formula; space group; case; functional; remark; result
YCo3B2; P6/mmm; -; DFT (PBE); -; electronic density of states near the Fermi level (within about 0.4 eV) 0.586 states/eV per atom
hexagonal TaNbN2; #187; neutral N vacancy defect, 36-atom cell; DFT (PBE); doubtful; electronic density of states near the Fermi level (within about 0.4 eV) 0.193 states/eV per atom
pyrite-type SiP2; Pa-3; -; r2SCAN meta-GGA; -; electronic density of states near the Fermi level (within about 0.4 eV) 0.099 states/eV per atom
anti-NiAs-type niobium nitride; -; -; DFT (PBE); -; electronic density of states near the Fermi level (within about 0.4 eV) 0.215 states/eV per atom
hexagonal MoAl5; #182; neutral Mo vacancy defect, 48-atom cell; r2SCAN meta-GGA; -; electronic density of states near the Fermi level (within about 0.4 eV) 0.223 states/eV per atom
trigonal HfZrTiN3; #156; Sc on the Zr site, 1 in 4; DFT (PBE); -; electronic density of states near the Fermi level (within about 0.4 eV) 0.346 states/eV per atom
MnRhP4; P2/m; -; DFT (PBE); -; "electronic density of states near the Fermi level (within about 0.4 eV) 0.307 states/eV per atom; spin polarisation of the electronic states near the Fermi level -8.02 %; highest spin moment of any atom 0.086 μ_B"
PdNb2S3Se3; -; neutral Se vacancy defect (site 1 of 3) in a sheet, 27-atom cell; r2SCAN meta-GGA; -; electronic density of states near the Fermi level (within about 0.4 eV) 0.343 states/eV per atom